Computed values

formula; space group; case; method; WF [eV]
(11-20) Li2F surface; P-3m1; film 4.3 angstroms in thickness; r²SCAN; 2.63